Hf3CO2 (space group #71), cell parameters taken from Hf3CN2 | DFT (PBEsol) | density of states within about 0.2 eV of the Fermi level: 0.326 states/eV per atom
MnCo2Al (space group #225), (111) plane strained biaxially by +1.2% | PBEsol+SOC | density of states within about 0.2 eV of the Fermi level: 0.576 states/eV per atom | largest spin moment on one atom: 2.673 μB | largest orbital moment on one atom, in size: 0.016 μB